TS2 of H2O2-mediated oxidation of the Si-Ge bond in the Si(GeH3)(SiH3)(OH)-GeH3 cluster (SiGe model) in aqueous solution, 3 further explicit waters, etchant at 1 mol/L, multistep oxidation; at this point: Ge-O forms, Si-Ge breaks, O-O breaks and 4 H transfers by B3LYP-D4/C-PCM → Si–Ge(leaving group) distance 2.590 Å, imaginary frequency magnitude 169 cm^-1
first activated complex in the wet oxidation of the Si-Ge bond of SiGe cluster SiH2(GeH3)-GeH3 by HO2⁻ in aqueous solution, 2 further explicit waters, etchant at 1 mol/L, multistep oxidation; at this point: Si-O forms by B3LYP-D4/C-PCM → Si–Ge(leaving group) distance 2.388 Å, imaginary frequency magnitude 90 cm^-1, length of the forming Si–O bond 2.330 Å, ∠(forming bond, bond to LG) 82 degrees
first activated complex in the wet oxidation of the Si-Ge bond of SiGe cluster Si(GeH3)(OH)F-GeH3 by HO2⁻ in aqueous solution, 3 further explicit waters, etchant at 1 mol/L, multistep oxidation; at this point: Si-O forms and 2 H transfers by B3LYP-D4/C-PCM → Si–Ge(leaving group) distance 2.398 Å, imaginary frequency magnitude 346 cm^-1, length of the forming Si–O bond 2.100 Å, ∠(forming bond, bond to LG) 87 degrees
second transition state in the aqueous cleavage of the Si-Ge bond of SiH(GeH3)(OH)-GeH3 (a cluster model of SiGe) by OH⁻ with N(CH3)4⁺, 3 further explicit waters, etchant at 1 mol/L, its parts already together, associative path; at this point: Si-Ge breaks by B3LYP-D4/C-PCM → Si–Ge(leaving group) distance 3.044 Å, imaginary frequency magnitude 49 cm^-1
first intermediate in the cleavage of the Si–Ge bond of the SiGe cluster model Si(SiH3)2(OH)-GeH3 by OH⁻ in water, 3 further explicit waters, etchant at 1 mol/L, associative path; at this point: adduct by B3LYP-D4/C-PCM → Si–Ge(leaving group) distance 2.925 Å
the second intermediate in the aqueous cleavage of the Si-Ge bond of Si(GeH3)(OH)2-GeH3 (a cluster model of SiGe) by OH⁻, 6 further explicit waters, etchant at 1 mol/L, associative path; at this point: with the bond broken and a new group on the center by B3LYP-D4/C-PCM → Si–Ge(leaving group) distance 4.254 Å
transition state no. 3 for aqueous Si-Ge bond cleavage of the SiGe cluster model Si(GeH3)2(OH)-GeH3 by HF with a H3O⁺ ion, 3 further explicit waters, etchant at 1 mol/L, its parts already together, associative path; at this point: 2 H transfers by B3LYP-D4/C-PCM → Si–Ge(leaving group) distance 4.152 Å, imaginary frequency magnitude 743 cm^-1
third transition state in the aqueous cleavage of the Si-Ge bond of Si(OH)2-Ge on an edge of a ten-atom cage cut from silicon and capped with H, as on a (100) face, with Si elsewhere (a cluster model of SiGe) by OH⁻, 3 further explicit waters, etchant at 1 mol/L, associative path; at this point: H transfer by B3LYP-D4/C-PCM → Si–Ge(leaving group) distance 4.225 Å, imaginary frequency magnitude 1435 cm^-1
aqueous Si(OH)-Ge at a corner of a ten-atom cage cut from silicon and capped with H, as on a (111) face, with Si elsewhere, before any attack on the bond shown by the dash by B3LYP-D4/C-PCM → Si–Ge(leaving group) distance 2.394 Å
first intermediate in the aqueous cleavage of the Si-Ge bond of SiH2(GeH3)-GeH3 (a cluster model of SiGe) by F⁻, 1 further explicit water, etchant at 1 mol/L, associative path; at this point: adduct by B3LYP-D4/C-PCM → Si–Ge(leaving group) distance 2.395 Å, silicon–fluorine distance in the new bond 1.825 Å, angle of the new bond relative to the bond to the leaving group 92 degrees